Simulation summary

HSE06 gives Rb2LiPS4 in Fddd a computed minimum direct band gap of 3.98 eV.
As measured, Mg2Ga (P-62c) has a formation enthalpy of -35.1 kJ/mol (referred to solid Mg and solid Ga). r2SCAN gives Mg2Ga in No. 190 an E_form of -0.2 eV/atom.
diffusion Monte Carlo on cohesion (with LDA's fixed nodes, against r2SCAN) gives Sr2Sc2(B2O5)(BO3)2 in P-1 a DMC correction to the cohesive energy of 0.01 eV/atom.
AFQMC on the volume (against r2SCAN) predicts that Sr3PN in Pm-3m has a ΔV/V (AFQMC − DFT) of -0.6 %.